According to optB88-vdW//rev-vdW-DF2, the reaction MoCp2* + H* → Mo(Cp)* + CpH* on Mo(321) (remark: this method puts whole depositions too far uphill) has a reaction energy (each species adsorbed separately) of 0.58 eV.
At the optB88-vdW//rev-vdW-DF2 level, *CH2C(CH2)CH2O → *CH2C(CH2)CHO + *H over Ru(10-11) (remark: not checked against measurements) shows a reaction energy (each species adsorbed separately) of -0.49 eV.
According to ωB97M-V//r²SCAN+rVV10, the reaction MoH(C5H5)2* + H2 → MoH2(C5H5)2* + H* (with that H on an atom that held the fragment) on amorphous SiO2 with 4.1 OH per nm², carrying the product of O-H* + MoCp2H2 → O-MoH(C5H5)2* + H2 (1.45 nm² periodic slab model) (remark: not checked against measurements; a product has no bond to the surface, and might desorb; one patch of a glass that a learned potential made; other bonds change too; the precursor's own reaction is doubtful; the slab has a lower form) has a reaction energy (from the separated reactants to the adsorbed products) of -0.30 eV.
According to rev-vdW-DF2, the surface reaction Al(CH3CH(CH2)CH3)3F(ads) → Al(CH3CH(CH2)CH3)2F(ads) + CH3CH(CH2)CH3(ads) on aluminum-terminated Al3Ti(110) (remark: this method puts whole depositions too far uphill) has a reaction energy (each species adsorbed separately) of -0.20 eV.
At the optB88-vdW//rev-vdW-DF2 level, *HN(CH3)2 → *N(CH3)2 + *H over Rh(111) (remark: not checked against measurements) shows a reaction energy (each species adsorbed separately) of 0.21 eV.
At the optB88-vdW//rev-vdW-DF2 level, *SiHCl2 → *SiCl2 + *H over Ni(111) (remark: not checked against measurements) shows a reaction energy (each species adsorbed separately) of -0.61 eV.
According to rev-vdW-DF2//r²SCAN+rVV10, the reaction Ga(CH3)3(g) → Ga(CH3)2* + CH3* (dissociative adsorption; Ga(CH3)2 goes to the N atom and CH3 to the Al atom) at two bonded surface atoms (bare Al and bare N) on clean GaN(10-10) (1.32 nm² cell) (remark: not checked against measurements) has a reaction energy (from the separated reactants to the product) of -2.26 eV.
According to optB88-vdW//r²SCAN+rVV10, the reaction [C2H5O]* + MoCl5 → Cl* + [C2H5O]MoCl4 at a full inhibitor layer of ethanol (bound by EtOH + OH* → C2H5O* + H2O; 5.4 per nm²), less one molecule per cell, on amorphous Al2O3 with 7.2×10¹⁴ OH/cm² (1.11 nm² periodic slab model) (remark: not checked against measurements; in the adsorbed product the ligand only bridges to the surface; one patch of a glass that a learned potential made; the slab has a lower form) has a reaction energy (from the separated reactants to the adsorbed products) of -1.00 eV.
At the rev-vdW-DF2 level, SiHF(ads) → SiF(ads) + H(ads) on Si-terminated RhSi(011) (MnP type, axes b < a < c) (remark: not checked against measurements) shows a reaction energy (each species adsorbed separately) of 0.08 eV.
According to rev-vdW-DF2, I atom transfer from adsorbed SiClI to the Si-terminated NiSi2(111) surface, leaving SiCl* (remark: not checked against measurements) has a reaction energy (each species adsorbed separately) of -0.21 eV.
According to rev-vdW-DF2, the splitting of surface-bound CH2CHCCH into surface-bound CHCHCCH and one hydrogen adatom on the nickel/silicon-terminated (010) face of NiSi (b the shortest axis, c the longest) (remark: not checked against measurements) has a reaction energy (each species adsorbed separately) of 0.12 eV.
According to r²SCAN+rVV10, the reaction Mo(C6H6)2 → C12H11Mo* + H* (by C-H scission) on bare Pt(111) (1.07 nm² cell) (remark: not checked against measurements; its electronic state is in doubt) has a reaction energy (from the separated reactants to the adsorbed products, with the surface annealed) of -3.37 eV.
At the optB88-vdW//rev-vdW-DF2 level, the surface reaction cyclo[CCCHCHCH]* → CHCHCHCC* on a NbSi2(10-12) surface terminated by Si (remark: not checked against measurements; the surface itself rearranges) shows a reaction energy (each species adsorbed separately) of -0.06 eV.
At the rev-vdW-DF2//r²SCAN+rVV10 level, the reaction H* + H* → H2(g) (recombinative desorption) at neighbouring atoms of two dimers in one row (Si-H and Si-H) on otherwise clean Si(001)-2×1, with one C atom in the nearest like top site that isn't bonded to the site (2.36 nm² cell) (remark: not checked against measurements; a bare dimer is flat rather than buckled in some state; a state with two lone dangling bonds may have a lower, spin-polarized form) shows a reaction energy (to the separated products) of 1.55 eV and a reaction energy (to the adsorbed products, before desorption) of 1.91 eV.
At the rev-vdW-DF2//r²SCAN+rVV10 level, the reaction [C4H9O3P]H* + Hf(NMe2)4 → [C4H9O3P]Hf(NMe2)3* + HNMe2 (Hf(NMe2)4 = tetrakis(dimethylamido)hafnium) at a full inhibitor layer of butylphosphonic acid (bound by BuPO3H2 → PC4H10O3* + ½ H2; 5.6 per nm²), less one molecule per cell, on bare TiN(100) (1.78 nm² cell) (remark: not checked against measurements) shows a reaction energy (from the separated reactants to the adsorbed products) of 1.51 eV and a reaction energy (from the separated reactants to the separated products) of 0.91 eV.
At the optB88-vdW//r²SCAN+rVV10 level, the reaction N-H* + HfI4 → N-HfI3* + HI on amorphous Si3N4 with 4.3 NH2 and 4.3 NH per nm² (1.16 nm² cell) (remark: not checked against measurements; its edge-sharing tetrahedra may be unusually reactive; one patch of a glass that a learned potential made; other bonds change too; the slab has a lower form) shows a reaction energy (from the separated reactants to the separated products) of -0.98 eV.